{"formula": "F–Fe pair (neutral atoms, isolated)", "case": "most stable electronic state found", "xc": "scalar-relativistic r²SCAN", "energy of the HOMO with the atoms 0.9 Å apart [eV]": -4.14, "energy of the HOMO with the atoms 1 Å apart [eV]": -3.82, "energy of the HOMO with the atoms 1.1 Å apart [eV]": -4.49, "energy of the HOMO with the atoms 1.2 Å apart [eV]": -4.58, "energy of the HOMO with the atoms 1.3 Å apart [eV]": -4.63, "energy of the HOMO with the atoms 1.4 Å apart [eV]": -4.69}
{"formula": "an isolated pair of neutral K and Ca atoms", "case": "lowest electronic state found", "xc": "scalar-relativistic r²SCAN", "energy of the HOMO with the atoms 3 Å apart [eV]": -2.11, "energy of the HOMO with the atoms 3.25 Å apart [eV]": -2.51, "energy of the HOMO with the atoms 3.5 Å apart [eV]": -2.53, "energy of the HOMO with the atoms 3.75 Å apart [eV]": -2.55}
{"formula": "Ni–Cd pair (neutral atoms, isolated)", "case": "most stable electronic state found", "xc": "scalar-relativistic r²SCAN", "energy of the HOMO with the atoms 0.7 Å apart [eV]": -5.02, "energy of the HOMO with the atoms 0.8 Å apart [eV]": -4.88, "energy of the HOMO with the atoms 0.9 Å apart [eV]": -4.87, "energy of the HOMO with the atoms 1 Å apart [eV]": -4.94, "energy of the HOMO with the atoms 1.1 Å apart [eV]": -4.55, "energy of the HOMO with the atoms 1.2 Å apart [eV]": -4.13}
{"formula": "B–C pair (neutral atoms, isolated)", "case": "most stable electronic state found", "xc": "scalar-relativistic r²SCAN", "energy of the HOMO with the atoms 1.2 Å apart [eV]": -6.51}